{"compound": "α-Al₂O₃", "space_group": "R3̄c", "system": "pair made of Cl substituting for O and Zr substituting for Al, charge 0, spin 1, about C1 symmetry, nucleus: Al with 6 O at 1.85 to 2.01 Å, 3.47 Å from the atom with the most spin", "method": "r²SCAN on HSE06 geometries", "remark": "the ground state is unsure; the isotropic part lacks core polarization", "isotropic component of the aluminum-27 hyperfine interaction [MHz]": 11.4, "axial part b of the aluminum-27 hyperfine interaction (A∥ = A_iso + 2b) [MHz]": 0.75}
{"compound": "acid hydrolysis of the Si–O bond in the SiO₂ cluster model Si(OH)₃-OSiH₃ by aqueous H₃O⁺", "system": "1 M etchant, 4 more waters treated explicitly, associative channel", "method": "B3LYP-D4/C-PCM", "remark": "this method missed its lab check; probably too high, as the hydronium must stay beside the bond", "ΔG(lower → upper point) at T = 25 °C using the barrier-determining pair from ωB97M-V [kJ/mol]": 91.9}
{"compound": "hydroxylated α-cristobalite SiO₂(101) (single silanols, 4.9 OH/nm²)", "system": "reaction Ta-O-H* + TiCl4 → Ta-O-TiCl3* + HCl (next cycle's ligand exchange; following O-H* + TaCl5 → O-TaCl4* + HCl and then O-TaCl4* + H2O → O-TaCl3(OH)* + HCl and then O-TaCl3(OH)* + H2O → O-TaCl2(OH)2* + HCl and then O-TaCl2(OH)2* + H2O → O-TaCl(OH)3* + HCl and then O-TaCl(OH)3* + H2O → O-Ta(OH)4* + HCl; the grafted Ta is bonded to one O and one OH of the surface), in-plane supercell area of 1.63 nm²", "method": "rev-vdW-DF2//r²SCAN+rVV10", "remark": "r2SCAN+rVV10 missed its lab check on barriers", "energy barrier relative to the adsorbed reactants [eV]": 0.81, "TS energy relative to isolated reactants [eV]": -0.35, "reverse energy barrier from the product state before desorption [eV]": 0.24}
{"compound": "reaction Rh(CH2CHCH2)(CO)2* → Rh(CH2CHCH)(CO)2* + H* on Si-terminated MnP-type RhSi(011) (axes b < a < c) precovered with 3.8 CH2CHCH2 per nm²", "system": "in-plane cell area 1.58 nm²", "method": "harmonic transition-state theory on rev-vdW-DF2", "remark": "this method missed its lab check on clean surfaces' barriers; the layer has a lower arrangement that the search missed; the barrier may be far too high, as the path may not begin at the reactant's lowest pose; the barrier may be too low, as DFT didn't follow the whole path; may be too fast, as any rise to the separated fragments isn't counted", "log₁₀ of the forward rate constant k_f (s⁻¹) at 200 °C": 2.2, "log₁₀ of the forward rate constant k_f (s⁻¹) at 300 °C": 4.4, "log₁₀ of the forward rate constant k_f (s⁻¹) at 400 °C": 6.0}
{"compound": "substitutional N on an O site near the amorphous Al₂O₃/amorphous InGa₃Zn₂O₈ interface", "system": "1.8 Å deep in the a-Al₂O₃ layer measured from interface 1, bonded to 2 Al and 1 Ga", "method": "TASK", "remark": "one site in one model; includes a wider rearrangement of the stack; the same calculation in HSE06 missed its lab check", "effective correlation energy U for defect charge q = +1 [eV]": 0.00}
{"compound": "InAs", "space_group": "F4̄3m", "system": "(111)[112̄] shear test under a steady hydrostatic tensile preload of 2 GPa, otherwise free to deform, stress and strain zeroed after preloading", "method": "r2SCAN", "Cauchy shear stress τ under 21% shear deformation [GPa]": 3.24, "Cauchy shear stress τ under 24.5% shear deformation [GPa]": 3.53, "Cauchy shear stress τ under 28% shear deformation [GPa]": 3.77, "Cauchy shear stress τ under 31.5% shear deformation [GPa]": 3.96, "Cauchy shear stress τ under 35% shear deformation [GPa]": 4.12, "Cauchy shear stress τ under 38.5% shear deformation [GPa]": 4.20}
{"compound": "decomposition of adsorbed AlI₃ to adsorbed AlI₂ and adsorbed I on aluminum-terminated θ-CuAl₂(001) with 8.2 preadsorbed chlorine atoms per square nanometer", "system": "in-plane cell area 1.46 nm²", "method": "harmonic transition-state theory on optB88-vdW//rev-vdW-DF2", "remark": "the same calculation in rev-vdW-DF2 missed its lab check on clean surfaces' barriers; the surface itself rearranges; the layer rearranges into a higher form than its reference, and a lower one may exist; any barrier to entering the layer is left out; may be too fast, as any rise to the separated fragments isn't counted", "decadic logarithm of the reactive sticking coefficient at 300 °C in the absence of blocking by the layer": -2.8}
{"compound": "AlTa₂C", "space_group": "P6₃/mmc", "system": "vacancy-mediated Na diffusion, occupying the Al lattice site, associated with a missing Al atom", "method": "RPBE on r²SCAN geometries", "remark": "not checked against measurements; activation energies built on it missed their lab check", "migration barrier within the (001) plane [eV]": 0.80, "peak energy of the highest impurity–vacancy exchange step, measured from the most strongly bound impurity–vacancy pair [eV]": 0.68}